DFT results

Pb(111) bonded to rhombohedral oxyfluoride-type YOF(0001) was studied in r2SCAN+rVV10 (remark: this method failed a lab check: a work of adhesion's change between two substrates), where its work of separation equals 0.32 J/m2, its min(W_sep, 2γ_metal) equals 0.32 J/m2 and its angle of contact equals 108 deg.
a film of F-43m BN(100) on C2/m In2Ge2O7(010) was studied in r2SCAN+rVV10, where its work of separation equals 2.38 J/m2, its minimum distance across the interface d_min equals 1.39 Å and its dipole potential step across the interface equals 0.46 eV.
Within r2SCAN+rVV10, a film of Fm-3m Pt(100) on I41/amd In2S3(001) (remark: this method failed a lab check: work of separation) is found to have a work of separation of 1.80 J/m2.
a film of Fm-3m Co2FeGa(111) on Fm-3m Na2O(111) was studied in r2SCAN+rVV10 (remark: this method failed a lab check: work of separation), where its work of separation equals 1.96 J/m2.
a film of Fm-3m Pt(100) on Pnma IrSi(011) was studied in r2SCAN+rVV10, where its work of separation equals 4.23 J/m2, its minimum distance across the interface d_min equals 2.24 Å and its contact potential difference (CPD) equals 0.94 eV.
Within r2SCAN+rVV10, a film of Cmc21 SrBi2Ta2O9(110) on P63/mmc InGaO3(0001) is found to have a work of separation of 1.65 J/m2, a minimum distance across the interface d_min of 1.86 Å and a dipole potential step across the interface of -0.42 eV.
a film of Fm-3m SrS(100) on Pca21 ZrO2(110) was studied in r2SCAN+rVV10, where its work of separation equals 0.88 J/m2, its minimum distance across the interface d_min equals 2.46 Å and its dipole potential step across the interface equals -0.37 eV.
a film of R-3m Bi2GeTe4(0001) on Fm-3m Li2O(111) was studied in r2SCAN+rVV10, where its work of separation equals 0.29 J/m2, its minimum distance across the interface d_min equals 2.88 Å and its dipole potential step across the interface equals 0.52 eV.
Within r2SCAN+rVV10, a film of Pm-3m CsCl(100) on Pnma BiCuS2(001) is found to have a work of separation of 0.23 J/m2, a minimum distance across the interface d_min of 2.47 Å and a dipole potential step across the interface of -0.26 eV.
Within r2SCAN+rVV10, a film of Pnma CaMnO3(010) on P4/nmm SrTiN2(001) is found to have a work of separation of 3.67 J/m2, a minimum distance across the interface d_min of 1.94 Å and a dipole potential step across the interface of 3.65 eV.
P-6m2 NbN(10-10) on Pnma Li3PO4(101) was studied in r2SCAN+rVV10 (remark: this method failed a lab check: work of separation), where its work of separation equals 0.78 J/m2.
Within r2SCAN+rVV10, Pt(111) bonded to monoclinic tungsten trioxide-type WO3(010) (remark: this method failed a lab check: a work of adhesion's change between two substrates) is found to have a work of separation of 0.61 J/m2, a min(W_sep, 2γ_metal) of 0.61 J/m2 and an angle of contact of 135 deg.